* clean (110) surface of tungsten, reaction Hf(NMe2)4 → C8H23HfN4* + H* (by C-H scission; Hf(NMe2)4 = tetrakis(dimethylamido)hafnium) at a full inhibitor layer of (dimethylamino)dimethyl(octyl)silane (bound by SiMe2(nOct)(NMe2) → SiC11H26N* + CH3*; 1.3 per nm²), lateral cell area 1.48 nm², under 10 Pa of gas: transition-state theory on rev-vdW-DF2//r²SCAN+rVV10 (remark: not checked against measurements; assumes that the H is carried off; its electronic state is in doubt; with estimated vibrations) log₁₀ of the net reaction rate per surface site (s⁻¹) at 150 °C, side reactions ignored -10.2, log₁₀ of the net reaction rate per surface site (s⁻¹) at 250 °C, side reactions ignored -9.5, log₁₀ of the net reaction rate per surface site (s⁻¹) at 350 °C, side reactions ignored -9.1
* β-Si3N4(0001) with 6.0 OH and 6.0 NH per nm², reaction O-H* + Mo(PhEt)2 → O-Mo(PhEt)(PhEt·H)* (Mo(PhEt)2 = bis(ethylbenzene)molybdenum), 1.50 nm² cell: ωB97M-V//r²SCAN+rVV10 (remark: not checked against measurements; the slab has a lower form) reaction energy from the separated reactants to the adsorbed products -0.42 eV
* OH-terminated amorphous Al$_2$O$_3$ (7.2 OH nm⁻²), inhibitor layer of (3-aminopropyl)triethoxysilane (bound by APTES + H* → SiC7H18NO2* + C2H6O), A = 1.11 nm² per cell: ωB97M-V//r²SCAN+rVV10 (remark: r2SCAN+rVV10 missed its lab check on layers' densities and losses; one more molecule would fit; one patch of a glass that a learned potential made; the slab has a lower form) saturation uptake per unit area, until sites run out or further molecules gain over 0.9 eV less than the first 1.8 molecules per nm²
* a-HfO$_2$ (6.7 OH/nm²) bearing O-MoH(C$_5$H$_5$)$_2$* formed by O-H* + Cp2MoH2 → O-MoH(C$_5$H$_5$)$_2$* + H$_2$, reaction MoH(C5H5)2* + H2 → MoH2(C5H5)* + CpH, A = 1.19 nm² per cell: HSE06-D3(BJ)//r²SCAN+rVV10 (remark: not checked against measurements; a lower path may exist; one patch of a glass that a learned potential made; the reference surface relaxed to a lower form) surface reaction barrier starting from the adsorbed state 1.88 eV, E$_{TS}$ relative to the separated reactants 1.74 eV
* bare Cu(111), reaction C8H18O3P* + H2O → OctPO3H2 + OH* at a full inhibitor layer of octylphosphonic acid (bound by OctPO3H2 → PC8H18O3* + ½ H2; 5.4 per nm²), 1.48 nm² cell: optB88-vdW//r²SCAN+rVV10 (remark: r2SCAN+rVV10 missed its lab check on layers' densities and losses; other bonds change too) reaction energy from the separated reactants to the adsorbed products 0.52 eV, overall reaction energy, separated reactants to separated products 1.91 eV, desorption energy E$_{des}$ of the gas-phase product 1.39 eV
* OH-terminated amorphous SiO$_2$ (4.1 OH nm⁻²), H2 adsorbed on a full inhibitor layer of butyltrihydroxysilane (bound by Si(nBu)(OH)3 + H* → SiC4H11O2* + H2O; 2.8 per nm²), lateral cell area 1.45 nm², under 10 Pa of gas: transition-state theory on ωB97M-V//r²SCAN+rVV10 (remark: r2SCAN+rVV10 missed its lab check on layers' densities and losses; one patch of a glass that a learned potential made; the slab has a lower form) log₁₀ of the equilibrium fractional surface coverage of the undissociated molecule at 250 °C, reactions excluded -7.3
* bare TiN(100), reaction Mo(CO)6 → Mo(CO)5* + CO* at a full inhibitor layer of acetylacetone (enol) (bound by Hacac → C5H7O2* + ½ H2; 3.4 per nm²), 1.78 nm² cell: rev-vdW-DF2//r²SCAN+rVV10 (remark: not checked against measurements) E$_{TS}$ relative to the separated reactants 1.44 eV, inhibitor-induced shift in transition-state energy (inhibited minus uninhibited surface, each at its best site) 2.01 eV, reaction energy from the separated reactants to the adsorbed products 1.19 eV
* hydroxylated monoclinic ZrO2(-111), with 4.5 bridging OH per nm², carrying the product of O-H* + Ru(PhEt)(Et-chd) → O-Ru(PhEt)(Et-chd·H)*, H2 adsorbed, lateral cell area 1.33 nm², under 10 Pa of gas: transition-state theory on r²SCAN+rVV10 (remark: not checked against measurements) log₁₀ of the equilibrium fractional surface coverage of the undissociated molecule at 250 °C, reactions excluded -7.1
* wurtzite CoO(0001) with 5.7 bridging OH per nm² (a model of cobalt's native oxide), reaction [C4H9O3P]* + Hf(NMe2)4 → NMe2* + [C4H9O3P]Hf(NMe2)3* (Hf(NMe2)4 = tetrakis(dimethylamido)hafnium) at a full inhibitor layer of butylphosphonic acid (bound by BuPO3H2 → PC4H10O3* + H*; 2.8 per nm²), less one molecule per cell,, 1.40 nm² cell: HSE06-D3(BJ)//r²SCAN+rVV10 (remark: not checked against measurements; in the adsorbed product the ligand only bridges to the surface) reaction energy from the separated reactants to the adsorbed products -0.43 eV
* clean (0001) surface of ruthenium, tris(acetylacetonato)rhodium adsorbed, lateral cell area 1.57 nm², under 10 Pa of gas: transition-state theory on optB88-vdW//r²SCAN+rVV10 (remark: not checked against measurements; crowded by its periodic images; the adsorbed molecule has a nearly broken bond) log₁₀ of the equilibrium fractional surface coverage of the undissociated molecule at 250 °C, reactions excluded 0.0
* AlN(0001), with NH2 on three in four of the top Al atoms and NH3 on the rest, carrying the product of Ru(C6H6)(chd) → Ru(C6H6)* + chd, H2 adsorbed, 1.00 nm² cell: r²SCAN+rVV10 (remark: its electronic state is in doubt; the polar slab has an unscreened field; the precursor's own reaction is doubtful; the reference surface relaxed to a lower form) Δμ$_z$ of the cell on adsorption, with z along the outward normal and positive meaning positive end outward -0.01 e Å, zero-point energy (ZPE) contribution to the adsorption energy 0.06 eV
* OH-terminated amorphous InGaZnO$_4$ (6.9 OH nm⁻²), reaction Ru(tmm)(CO)3 → Ru(tmm)(CO)2* + CO (Ru(tmm)(CO)3 = tricarbonyl(trimethylenemethane)ruthenium) at a full inhibitor layer of aniline (bound by aniline + OH* → C6H6N* + H2O; 4.3 per nm²), less one molecule per cell,, A = 1.16 nm² per cell: r²SCAN+rVV10 (remark: not checked against measurements; one patch of a glass that a learned potential made; the slab has a lower form) reaction energy from the separated reactants to the adsorbed products 2.06 eV, overall reaction energy, separated reactants to separated products 1.54 eV
* Ge(100)-(2×1), with one H on each dimer atom, aniline adsorbed, 1.28 nm² cell: transition-state theory on ωB97M-V//r²SCAN+rVV10 (remark: not checked against measurements) log10 of the molecular desorption rate constant in s⁻¹ at 150 °C 11.8, log10 of the molecular desorption rate constant in s⁻¹ at 250 °C 12.7
* clean (0001) surface of cobalt, reaction C6H9* + H2 → hexyne + H* at a full inhibitor layer of 3-hexyne (bound by hexyne → C6H9* + ½ H2; 3.4 per nm²), A = 1.47 nm² per cell: RPBE//r²SCAN+rVV10 (remark: r2SCAN+rVV10 missed its lab check on layers' densities and losses) reaction energy from the separated reactants to the adsorbed products -0.57 eV, overall reaction energy, separated reactants to separated products -1.45 eV, reaction energy between isolated reactants and isolated products, surface annealed -1.53 eV, desorption energy E$_{des}$ of the gas-phase product -0.88 eV
* amorphous MoO$_3$ surface bearing 4.1 OH groups per square nanometer, a model of the native oxide on Mo metal, H2O adsorbed on a full inhibitor layer of bis(dimethylamino)dimethylsilane (bound by SiMe2(NMe2)2 + H* → SiC4H12N* + C2H7N; 2.0 per nm²), lateral cell area 1.46 nm², under 10 Pa of gas: transition-state theory on HSE06-D3(BJ)//r²SCAN+rVV10 (remark: r2SCAN+rVV10 missed its lab check on layers' densities and losses; one patch of a glass that a learned potential made) log₁₀ of the equilibrium fractional surface coverage of the undissociated molecule at 250 °C, reactions excluded -5.0
* hydroxylated wurtzite ZnO(0001), with 5.6 bridging OH per nm², MoCl5 adsorbed, 1.08 nm² cell: transition-state theory on optB88-vdW//r²SCAN+rVV10 (remark: not checked against measurements; includes a rearrangement of the surface; the polar slab has an unscreened field) Arrhenius activation energy of molecular desorption at 250 °C 4.41 eV, log10 of the molecular desorption rate constant in s⁻¹ at 150 °C -34.6, log10 of the molecular desorption rate constant in s⁻¹ at 250 °C -24.5, log10 of the molecular desorption rate constant in s⁻¹ at 350 °C -17.7, log10 of the molecular desorption rate constant in s⁻¹ at 450 °C -12.8
* Si(100)-(2×1), with one H on each dimer atom, carrying the product of Mo(MeCp)(CO)2(NO) → Mo(MeCp)(CO)(NO)* + CO, reaction MoH(MeCp)(CO)(NO)* + H2 → MoH2(CO)(NO)* + MeCpH, A = 1.18 nm² per cell: rev-vdW-DF2//r²SCAN+rVV10 (remark: not checked against measurements; a lower path may exist) surface reaction barrier starting from the adsorbed state 1.44 eV, E$_{TS}$ relative to the separated reactants 1.37 eV
* Si0.5Ge0.5(100)-(2×1), with one Cl on each dimer atom, reaction Cl* + PH2(tBu) → PH(tBu)* + HCl (PH2(tBu) = (tert-butyl)phosphine), 1.22 nm² cell: HSE06-D3(BJ)//r²SCAN+rVV10 (remark: not checked against measurements; one random arrangement of the alloy; the gaseous product is hardly bound there) reaction energy from the separated reactants to the adsorbed products 0.24 eV
* O-Ru(dmpd)*-decorated amorphous Ta$_2$O$_5$ (4.7 OH per nm²), made by O-H* + Ru(dmpd)2 → O-Ru(dmpd)* + Hdmpd, reaction Ru(dmpd)* + H2 → RuH(dmpd)* + H* (with that H on an atom that held the fragment), A = 1.27 nm² per cell: optB88-vdW//r²SCAN+rVV10 (remark: not checked against measurements; a lower path may exist; an unconfirmed saddle; one patch of a glass that a learned potential made; the adsorbed and transition states count from slightly different forms of the surface; the precursor's own reaction is doubtful; the slab has a lower form) surface reaction barrier starting from the adsorbed state 1.15 eV